First-principles data

rev-vdW-DF2 predicts that adsorbed AsH$_3$ on bare Ir(111) (molecular adsorbate, areal density 0.98 nm⁻²) (remark: at best metastable, as a reacted form is lower in r2SCAN+rVV10) has a shortest bond from adsorbate As to surface Ir of 2.40 Å.